{"compound": "KScTe2", "space_group": "R-3m", "method": "r2SCAN+rVV10", "mass density [g/cm3]": 4.41, "formation energy with respect to competing phases [meV per atom]": -85, "energy of cohesion [eV/atom]": 4.02}
{"compound": "HfAs2O7", "space_group": "R-3", "method": "DFT (r2SCAN)", "mass density [g/cm3]": 4.31, "formation energy with respect to competing phases [meV per atom]": 28, "energy of cohesion [eV/atom]": 5.25}
{"compound": "SrAlB4", "space_group": "P6/mmm", "method": "DFT (r2SCAN)", "mass density [g/cm3]": 4.07, "formation energy with respect to competing phases [meV per atom]": 440, "energy of cohesion [eV/atom]": 5.06, "DOS at E_F [per eV per atom]": 0.23}
{"compound": "RbBrF4", "space_group": "I4/mcm", "method": "DFT (r2SCAN)", "mass density [g/cm3]": 3.41, "formation energy with respect to competing phases [meV per atom]": -65, "energy of cohesion [eV/atom]": 2.67}
{"compound": "Cs2S2O7", "space_group": "C2", "method": "DFT (r2SCAN)", "mass density [g/cm3]": 3.15, "formation energy with respect to competing phases [meV per atom]": 14, "energy of cohesion [eV/atom]": 4.26}
{"compound": "Dy3CuSiSe7", "space_group": "P63", "lab value": "density 6.689 g/cm³ (hexagonal, calculated from X-ray cell)", "method": "r2SCAN+rVV10", "mass density [g/cm3]": 6.95, "formation energy with respect to competing phases [meV per atom]": -28}
{"compound": "RbY2CuS4", "space_group": "Cmcm", "method": "DFT (r2SCAN)", "mass density [g/cm3]": 4.04, "formation energy with respect to competing phases [meV per atom]": -24, "energy of cohesion [eV/atom]": 5.01}
{"compound": "K2ScReO6", "space_group": "R-3m", "method": "DFT (r2SCAN)", "mass density [g/cm3]": 4.80, "formation energy with respect to competing phases [meV per atom]": 98, "energy of cohesion [eV/atom]": 5.41}